Calculated properties

OsO2 on 6H-SiC(000-1); DFT (r2SCAN); interface energy: -2.94 J/m²
La0.5Bi0.5GaO3/KNbO3 on KNbO3(001); a dielectric-dependent hybrid with spin–orbit coupling (remark: this method failed a lab check: barrier for electrons); electron barrier from the first layer into the second: -1.735 eV